Crystal  Space group  Functional  Remark  Magnetization M [Bohr magnetons per atom]  experimental value
PrZn  P6_3/mmc  r²SCAN+rVV10  4f moments left out  0.00  -
Y2Ni5B4  C2/m  DFT-r2SCAN  -  0.00  -
LiGd5  Pmma  DFT-r2SCAN  the magnetic order is undecided  0.00  -
Pt9Ag17Al  R3m  DFT-r2SCAN  -  0.00  -
BaLa3MgAlO8  Amm2  DFT-r2SCAN  -  0.00  -
Ni7Cu3  R-3m  DFT-PBEsol  the magnetic order is undecided  0.00  Cu0.3Ni0.7 (alloy): saturation moment per atom 0.17 μB (150 K, 23.4 nm thick film, at 4.5 kOe, polarized neutron reflectometry)
NdGaSi2O7  P2_1/c  r²SCAN+rVV10  4f moments left out  0.00  -
YZr4N4  Cm  r²SCAN+rVV10  -  0.00  -
TiV5C4  C2/m  DFT-PBEsol  -  0.00  -
NbO2F (niobium dioxyfluoride)  Cc  DFT-r2SCAN  -  0.00  -
Hf5Al2C3  R-3m  DFT-r2SCAN  -  0.00  -
SrMg8Cd15S24  P1  r²SCANh  -  0.00  -
GaSn16(BF4)7F28  Cm  r²SCAN+rVV10  -  0.00  -
Al72PO72N23  P3m1  DFT-r2SCAN  -  0.00  -
La7Ir3  P6_3mc  DFT-r2SCAN  -  0.00  -
Ca3In2Ge3  Pnma  DFT-r2SCAN  -  0.00  -
Ta5Mo4Co  P4/mmm  DFT-PBEsol  -  0.00  -
Nb2W3Mo4  I4/mmm  DFT-r2SCAN  -  0.00  -
PuIr3B2  P6/mmm  DFT-r2SCAN  -  0.00  -
RuNb15N20  Cm  DFT-r2SCAN  -  0.00  -
trirutile-type Al2TeO6  -  DFT-HSE06  -  0.00  -
ScSF  Pmmn  optB86b-vdW  -  0.00  -
Ca2Pd2Sb  Fdd2  DFT-r2SCAN  -  0.00  -
C12N2F10  C2/c  r²SCAN+rVV10  -  0.00  -